- KBe3NiF9 (space group P-6c2): PBE+U maximum spin magnetic moment on a single atom 1.860 Bohr magnetons